HISS predicts that a Si dangling bond (backed by two Si and one O) with Sb in place of the Si near the interface of HfO2/SiO2 on Si(001) (d = 0.5 Å into Si, interface 4: lower Si(001)/SiO2) (remark: one site in one model; not checked against measurements) has a passivation reaction energy (negative if exothermic) exchanging atoms with rhombohedral Sb and Si (Fermi level at mid-gap of Si) of 0.03 eV.